(101) face of α-cristobalite (SiO2) bearing 4.9 single silanol groups per square nanometer, (dimethylamino)trimethylsilane adsorbed, 1.63 nm² cell, gas at 10 Pa by transition-state theory on rev-vdW-DF2//r2SCAN+rVV10 (remark: not checked against measurements) → log10 of the equilibrium fractional coverage by the intact molecule at 250 °C, ignoring reactions -5.3